Computed values

With MACE-MPA-0+D3(BJ) (machine-learned potential), we obtain for Al4Te2SeS (space group P3m1) (at 2 GPa) a V/N of 24.9 Å^3/atom.